Simulation summary

Compound  Symmetry  Functional  Result
RhSb2  P21/c, #14  r2SCAN  C44 63.2 GPa; C55 57.6 GPa; C66 85.5 GPa; C15 11.1 GPa; C25 -13.0 GPa; C35 -28.9 GPa
Nb3SeI4Br3  P3m1  r2SCAN+rVV10  ⟨q_Bader⟩(Nb) 1.39 e; ⟨q_Bader⟩(Se) -0.72 e; ⟨q_Bader⟩(I) -0.47 e; ⟨q_Bader⟩(Br) -0.52 e
Li2CaEuF8  I-4, #82  r2SCAN shifted to the HSE06 gap  long-wavelength index of refraction 2.75; high-frequency dielectric constant 7.56; refractive index n (λ = 589 nm) 1.24; double refraction at long wavelengths 0.828; Δn at 589 nm 0.288; direct absorption edge (α = 1 μm⁻¹) 0.52 eV
La6GeAs5  C2/m, #12  r2SCAN+rVV10  La–As nearest-neighbor distance 3.07 Å; La–Ge nearest-neighbor distance 3.11 Å
MnCo2Pt8  C2/m, #12  r2SCAN  ⟨q_Bader⟩(Mn) 1.11 e; ⟨q_Bader⟩(Co) 0.70 e; ⟨q_Bader⟩(Pt) -0.31 e
FeCoSb4  P2/m, #10  r2SCAN  shear modulus G 70.3 GPa; Young's modulus 167 GPa; Poisson's ratio (μ) 0.19; mass per unit volume 8.19 g/cc; K 85.8 GPa; elastic anisotropy (universal index) 1.1
C4O8N8Cl4  P21/c  r2SCAN+rVV10  O–N nearest-neighbor distance 1.20 Å; N–N nearest-neighbor distance 1.26 Å; C–N nearest-neighbor distance 1.28 Å; C–C nearest-neighbor distance 1.51 Å; N–Cl nearest-neighbor distance 1.68 Å; C–Cl nearest-neighbor distance 1.72 Å
Ba3Sc2(PO4)4  P21/c  r2SCAN  energy above the hull (EAH) 0.0 meV/atom; cohesive energy E_c 6.09 eV/atom; mass per unit volume 4.11 g/cc